HfTaSnS6 (P3m1, #156), 4 GPa | DFT-LDA | V/N: 18.6 Å³/atom
YSc4In2N7 (Cm, #8) | MACE-MPA-0+D3(BJ) (machine-learned potential) | V/N: 12.1 Å³/atom